Simulation summary

- polar o-ZrO2 co-doped on the cation sublattice with La (3.12%) and Nb (3.12%), stress-free, one quasi-random Zr30LaNbO64 cell: r2SCAN meta-GGA (remark: not checked against measurements) lattice parameter a 5.302 Å, cell parameter b 5.089 Å, c-axis lattice parameter 5.115 Å
- polar orthorhombic (Pca21) HfO2 with Ca on 6.25% of the cation sites and compensating vacancies on 3.12% of the O sites, (001) film at 0% biaxial strain, one quasi-random Hf30Ca2O62 cell: DFT (PBEsol) (remark: not checked against measurements) lattice parameter a 5.238 Å, cell parameter b 5.022 Å, c-axis lattice parameter 5.083 Å
- wurtzite AlN co-doped with Mg (8.33% of cation sites) and Zr (8.33% of cation sites), (0001) film at +1% biaxial strain, one quasi-random Al40Mg4Zr4N48 cell: DFT (PBEsol) (remark: not checked against measurements) lattice parameter a 3.214 Å, c-axis lattice parameter 4.964 Å
- V2AlC MAX phase (P63/mmc): RPBE lattice parameter a 2.9233 Å, c-axis lattice parameter 13.2296 Å; vs experiment: a = 2.91, c = 13.1 Å (MAX phase, single crystal)